First-principles data

compound & symmetry & system & functional & result \\
\hline
monoclinic Ga$_{2}$O$_{3}$ & - & F incorporated on the O sublattice paired with Ti incorporated on the Ga sublattice (F$_{\mathrm{O}}$–Ti$_{\mathrm{Ga}}$), charge +1, spin 1/2, on the O site with 3 Ga at a mean 1.91 Å and the Ga site with 6 O at a mean 2.00 Å, about C1 symmetry, nucleus: Ga with 6 O at 1.93 to 2.09 Å, 3.03 Å from the atom with the most spin & HSE & e²qQ/h for ⁶⁹Ga 8.34 MHz; EFG asymmetry parameter η 0.66; Voronoi atomic spin population ρ 0.007 electrons; l = 0 projected spin population in the atom's PAW sphere 0.007 electrons; integrated p spin density inside the atomic PAW sphere 0.002 electrons; atomic d spin population ρ$_{d}$ (PAW sphere) 0.001 electrons \\
wurtzite GaN & P6$_{3}$mc & As incorporated on the N sublattice paired with P incorporated on the N sublattice (As$_{\mathrm{N}}$–P$_{\mathrm{N}}$), charge +1, spin 1/2, about C1 symmetry, nucleus: Ga with 3 N at 1.92 to 1.93 Å and 1 P at 2.28 Å, 5.04 Å from the atom with the most spin & DD-PBE0 on HSE06 geometries & e²qQ/h for ⁶⁹Ga 23.1 MHz; Voronoi atomic spin population ρ 0.054 electrons \\